Computed values

compound; symmetry; system; functional; calculated smallest direct gap [eV]
BaSrPtO₃; C2/m; (1 0 0) face, 12.9 Å thick film; HSE06; 2.079